Calculated properties

formula	system	functional	remark	result
aqueous [MoO(C4H4O6)(OH)(H2O)2]	distorted octahedral, doublet, ligand bound by 1 alcohol O and 1 carboxyl O, protonated at alcohol O and carboxyl O; ligand, in any protonation state: L-tartrate	ωB97M-V/SMD//B3LYP-D4 with no outer waters	-	Wiberg bond order from Mo to the ligand's alcohol O 0.65; Wiberg bond order from Mo to the ligand's carboxyl O 0.53; Wiberg bond order from Mo to oxo 1.90; Wiberg bond order from Mo to hydroxide 0.72; lowest Wiberg bond order from Mo to water 0.20; highest Wiberg bond order from Mo to water 0.30
alpha-Bi2Te3	argon interstitial	DD-RSH-CAM	-	distance from the Ar atom to its nearest neighbour, Te (charge 0) 3.16 Å
gas-phase reaction MoH2Cp2 + Si(NH2)(OSiH3)3 → MoH(NH2)Cp2 + SiH(OSiH3)3	second reactant: a molecular model of an amino group on oxide; surface modeled: silicon oxynitride	PBE0-D3(BJ)//ωB97X-D3(BJ)	not checked against measurements	reaction enthalpy at 298 K 139.6 kJ/mol
MnCl2(10-14) facet	reaction MnI* + Cl* + HI(g) → MnI2* + HCl(g) at a top Mn atom (originally bonded to 5 Cl), 1.58 nm² cell	ωB97M-V//r2SCAN+rVV10	not checked against measurements	reaction energy of the ligand's uptake -0.11 eV